formula  space group  theory  remark  highest zone-center phonon frequency [cm-1]
AgMg2AlS4  I-42m  r²SCAN  without LO-TO splitting  436